DFT results

[r2SCAN+rVV10] clean GaAs(001)-β2(2×4), reaction PH2C(CH3)3(g) → PHC(CH3)3* + H* (dissociative adsorption) at the two atoms of one dimer (bare As and bare As), the dimer is a top one, 2.55 nm² cell: length of the new P-As bond in the product = 2.33 Å, length of the new H-As bond in the product = 1.51 Å